DFT results

[HSE06] RbKC2O2 (Cmcm), -3% uniaxial strain along [010]: computed direct band gap = 3.517 eV, strain energy per atom = 4.855 meV per atom, axial stress under uniaxial loading (tensile positive) = -2.841 GPa
[GGA-PBEsol] fcc neptunium dihydride (remark: not the ground state): ⟨v_F⟩ = 1.367 10⁵ m/s, spin polarisation in the vicinity of the Fermi level = 74.79 %, maximum local spin moment = 2.903 μB
[r²SCAN] AlCu8 (I4/mmm): elastic tensor component C33 = 190.6 GPa, elastic tensor component C44 = 92.81 GPa, Voigt-Reuss-Hill Poisson ratio ν_VRH = 0.346, longitudinal acoustic velocity (polycrystalline average) = 5.222 km/s, transverse wave speed c_T in a polycrystalline solid = 2.536 km/s, θ_D from elastic constants = 373.5 K
[r²SCAN] ZrAl3-type InPd3, under uniaxial strain of +1% in the [001] direction: average volume per atom = 16 Å3/atom